Calculated properties

| compound | symmetry | case | theory | remark | result |
|---|---|---|---|---|---|
| Ge(110), with one H on each top Ge atom | - | etch step (*Ge)(*GeH)2Ge• + Cl2(g) → (*Ge)(*GeH)2GeCl + Cl(g) (the dangling bond taking Cl from Cl2), 1.36 nm² cell | r2SCAN+rVV10 | not checked against measurements; without the halogen atom's spin-orbit coupling | adsorption energy before reaction (negative if bound) -0.26 eV |
| OH-terminated α-Al₂O₃(0001) with 5.1 terminal OH nm⁻² and 5.1 bridging OH nm⁻² | - | band of the bend of OH bonded to Al (one mode per cell), simulation cell of 1.4 nm² | GGA-PBEsol | such values missed their lab check in r2SCAN+rVV10 | harmonic wavenumber 671 cm-1 |
| C | Fd-3m | Pd on C's site, net spin 2 μB at charge 0 and 3 μB at charge -1 | HSE06 hybrid DFT | the spin is unsure; such energies were too low in their lab check | vertical emission energy if radiative (electron capture at charge 0) 1.64 eV; vertical photoionization energy (electron release from charge -1) 2.05 eV; vertical emission energy if radiative (hole capture at charge -1) 3.24 eV; vertical photoionization energy (hole release from charge 0) 3.66 eV |
| clean, distorted cubic TaN(100) surface | - | surface N atom (bonded to 5 Ta, and to Mg of the adsorbate; 0.5 Å below the adsorbate-free surface's top heavy atom) beside intact adsorbed MgCp2, 0.65 nm⁻² coverage | RPBE ΔSCF on r2SCAN+rVV10 geometries | its lab check passed, but had no case like this; the thin slab distorts; the surface is metastable, as it has a lower form; partly dissociated, with a bond stretched by over 18%; the slab is probably too thin, so it may be 0.4 eV off | core-level N 1s binding energy (from the Fermi level, calibrated to one measured line) 397.58 eV; core-level N 1s binding-energy shift (relative to the substrate's own line) -0.87 eV |
| o-Hf₀.₅Zr₀.₅O₂ (Pca2₁, polar) | - | (101) film with εxx = εyy = +3% in the film plane, one Hf₁₆Zr₁₆O₆₄ SQS supercell, homogeneous reversal via space group Pbcm, O atoms traversing the cation planes | DFT-LDA | the same calculation in r2SCAN+rVV10 missed its lab check; real films switch at far lower fields | intrinsic coercive field from the path's steepest slope (forward) 19.0 MV/cm; intrinsic coercive field from the path's steepest slope (backward) 18.9 MV/cm |
| aluminum on the silicon site near the interface of SiO₂ on polar-face Al₀.₂₅Ga₀.₇₅N | - | 5.7 Å into amorphous SiO₂ from interface 2 (N face, (000-1), of Al₀.₂₅Ga₀.₇₅N), site bonded to 4 O | HSE06 hybrid DFT | one site in one model; a metastable level; this method missed its lab check; includes rebonding | mass-weighted displacement ΔQ between the charge states (+1/0) 11.9 amu^½ Å |
| non-crystalline In-Ga oxide of metal composition In:Ga = 1:1 | - | In atom (bonded to 5 O at 2.02 to 2.27 Å), pristine, quenched model 6 | HSE06 on r2SCAN geometries | such values missed their lab check, which had only other elements; a learned potential made the glass | quadrupole coupling C_Q of ¹¹⁵In 287 MHz |
| thermal atomic layer deposition of TiSi₂ on the Si-terminated (021) surface of C49-phase TiSi₂ (lattice parameters a < c < b) using Ti(C₆H₆)₂ followed by SiH₂Cl₂ | - | doses: 10 Pa for 2 s then 100 Pa for 10 s, with 5 s purges | a mean-field microkinetic model on r2SCAN+rVV10//rev-vdW-DF2 (worse than guessing on published processes) | this model missed its lab check; growth from the precursor alone may be false; the model has no sink for the precursor's carbon, so any that stays limits growth; some by-products' volatility is assumed; no growth of TiSi2, with solid SiC favoured; that may be false, as this functional puts deposition too far uphill | net Si growth per cycle (400 °C) 0.016 atoms/nm²; net Ti growth per cycle (400 °C) 0.0079 atoms/nm² |
| Al₃Ir | No. 194 | Na₃As-type crystal, [2-1-10] shear loading on (01-10), cell otherwise free to relax | r2SCAN meta-GGA | - | distance between the Ir-Al neighbours that the load stretches most (at 17.5% shear strain) 3.254 Å; distance between the Ir-Al neighbours that the load stretches most (at 21% shear strain) 3.359 Å; distance between the Ir-Al neighbours that the load stretches most (at 21.9% shear strain) 3.389 Å |
| amorphous In-Ga oxide (In:Ga = 2:1) | - | In atom (with a share of the trapped electrons; neighbours O at 2.10, 2.18 and 2.40 Å; H at 2.11 Å; nearest metal In at 2.82 Å; 1.4 Å from the defect) at an O vacancy with one H 2.6 Å away (charge -1; as H on metal; the missing O was bonded to 2 In and 1 Ga; the metals nearest to the vacant site are In at 1.4 Å, In at 1.9 Å, Ga at 2.2 Å, In at 3.4 Å and In at 3.4 Å) | r2SCAN meta-GGA | such values missed their lab check, which had only other elements; a learned potential made the glass; metals trap two of the electrons, and in HSE06 such forms are almost never as stable as charge +1 | quadrupole coupling C_Q of ¹¹⁵In -349 MHz; field-gradient asymmetry η 0.53 |
| monoclinic HfO2 | P21/c | Si on Hf's site next to Sr on Hf's site, charge -2, atom: Si with 4 O at 1.62 to 1.71 Å, part of the defect | PBEsol ΔSCF on r2SCAN geometries | such values missed their lab check; the frozen core may make Si's shifts 10 to 20% too large | core-level Si 2p binding-energy shift (relative to Si on Hf's site at charge 0) -0.64 eV |
| 4H-SiC(0001), with one OH on each top Si atom | - | reaction O-H* + SiH3(NiPr2) → O-SiH3* + HNiPr2 (first ligand exchange), 0.98 nm² cell | RPBE//r2SCAN+rVV10 | r2SCAN+rVV10 missed its lab check on barriers; a higher saddle may lie on the way; a lower path may exist; on the hexagonally stacked one of this polytype's two terraces | activation barrier (from the adsorbed state) 1.23 eV; transition-state energy (relative to the separated reactants) 1.57 eV |
| the reaction Ir(acac)3* → Ir(CH3C(O)CC(CH3)O)(acac)2* + H* on Ir(111) precovered with 3.7 CH3 per nm² | - | 1.61 nm² cell, acac: acetylacetonate | harmonic transition-state theory on optB88-vdW//rev-vdW-DF2 | the same calculation in rev-vdW-DF2 missed its lab check on clean surfaces' barriers; any barrier to entering the layer is left out; may be too fast, as any rise to the separated fragments isn't counted | log10 of the reaction probability per collision from the gas (300 °C, if the layer doesn't block it) -0.2 |
| diniobium nitride | No. 162 | vanadium interstitial | PBEsol on r2SCAN geometries | not checked against measurements; it pushes an atom of N off its site | solution energy (against bulk V) 5.74 eV |
| rock-salt-structured CaO with Ca-site Zn substitution (1 in 16 f.u.) | - | stress-free, space group Im-3m, pseudocubic axes a ≤ b ≤ c | GGA-PBEsol | not checked against measurements; functionals give different space groups; includes local shifts around the defects | ionic polarization from formal charges 0.0 μC/cm² |
| bare (0001)-oriented cobalt surface | - | C atom (bonded to O and Ru, and to 3 Co of the surface; one of 2 alike) of intact adsorbed tricarbonyl(1,3-cyclohexadiene)ruthenium, 1.19 nm⁻² coverage | r2SCAN ΔSCF on r2SCAN+rVV10 geometries | its lab check passed, but had no case like this | core-level C 1s binding energy (from the Fermi level, calibrated to one measured line) 285.22 eV |
| hydroxylated α-cristobalite SiO₂(101) (single silanols, 4.9 OH/nm²) | - | reaction O-H* + NbF5 → O-NbF4* + HF (first ligand exchange), simulation cell of area 1.63 nm² | RPBE//r2SCAN+rVV10 | r2SCAN+rVV10 missed its lab check on barriers; the path ends above the lowest product, and the step's own rise may be far lower | overall barrier (largest rise from any state to a later one, desorption included) 0.83 eV |
| rutile germanium dioxide | - | aluminum–aluminum defect pair (Al_Ge–Al_Ge), charge -1, spin 1/2, about Cs symmetry, nucleus: O with 2 Ge at 1.86 to 1.87 Å and 1 Al at 1.87 Å, 2.65 Å from the atom with the most spin, mean of 2 alike | HSE06 hybrid DFT | - | isotropic ¹⁷O hyperfine coupling a -3.20 MHz; axial ¹⁷O hyperfine coupling b (A∥ = a + 2b) -4.48 MHz; quadrupole coupling eQVzz/h of ¹⁷O 6.35 MHz; field-gradient asymmetry η 0.72; net spin on the atom (in its Voronoi cell) 0.023 electrons; net s spin on the atom (in its PAW sphere) 0.001 electrons |
| IrO2 | P42/mnm | interstitial I, under 1 bar of I2, if no compound forms | r2SCAN meta-GGA | not checked against measurements; the small cell strains the interstitial, raising its energy | log10 of the solubility in I atoms per host atom (100 °C) -122.1; log10 of the solubility in I atoms per host atom (400 °C) -70.0; log10 of the solubility in I atoms per host atom (800 °C) -45.8 |
| molybdenum disilicide | No. 139 | zirconium dopant on a silicon site | r2SCAN meta-GGA | not checked against measurements; may not be converged with the cell's size | solution energy (against bulk Zr and bulk Si) 2.01 eV |
| bare (110)-oriented molybdenum surface | - | O atom (bonded to C and Hf, and to Mo of the surface; one of 3 alike) of intact adsorbed Hf(OtBu)4, 0.65 nm⁻² coverage | RPBE ΔSCF on r2SCAN+rVV10 geometries | its lab check passed, but had no case like this | core-level O 1s binding energy (from the Fermi level, calibrated to one measured line) 531.25 eV |
| bare (110)-oriented copper surface | - | N atom (in H3N2; bonded to H and N, and to 2 Cu of the surface) of the adsorbed product of the step N2H4 → NHNH2* + H* (N2H4 dissociates at a bond to H), 0.93 nm⁻² coverage | r2SCAN+rVV10 | the product may have lower forms | bond length N-H 1.02 Å; bond length N-N 1.47 Å; shortest bond length N-Cu (to the surface) 1.94 Å; longest bond length N-Cu (to the surface) 2.02 Å; height above the adsorbate-free surface's top heavy atom 1.5 Å |
| bare Al(111) | - | band of the Al-C stretch of CH3 bonded to Al (one mode per cell) at the reacting site after the step SiMe3* → SiMe2* + Me* (earlier: SiMe3(NMe2) dissociates at its bond to NMe2), 1.1 nm² cell | rev-vdW-DF2 | the product may have lower forms | mean length of the stretching bonds 1.994 Å |
| amorphous InGaZnO4 | - | metal atom (of those within 4 Å) whose 1s level changes most at interstitial H (charge +1) | HSE06 ΔSCF on r2SCAN geometries | not checked against measurements; a learned potential made the glass; without the cell's charged background, about 0.2 eV higher per unit of positive charge; some sites include a lasting rearrangement of the glass | core-level Ga 2p binding-energy shift (relative to its element's mean in the defect-free film, mean over 26 sites where that is Ga) 0.30 eV; core-level Ga 2p binding-energy shift (relative to its element's mean in the defect-free film, lowest of 26 sites where that is Ga) -0.16 eV; core-level Ga 2p binding-energy shift (relative to its element's mean in the defect-free film, highest of 26 sites where that is Ga) 0.69 eV; core-level Ga 2p binding-energy shift (relative to its element's mean in the defect-free film, mean over the 18 sites where it's bonded to 4 O) 0.33 eV; core-level In 3d binding-energy shift (relative to its element's mean in the defect-free film, mean over 13 sites where that is In) 0.11 eV |